Calculated properties

Formula & Space group & System & Theory & Remark & Magnetic moment [Bohr magnetons per atom] \\
\hline
MoGeO4 & Cmmm & - & DFT-r2SCAN & not the ground state & 0.19 \\
(010)-oriented FeB4 surface & #58 & 7.9 Å thin film & DFT (LDA) & - & 0.04 \\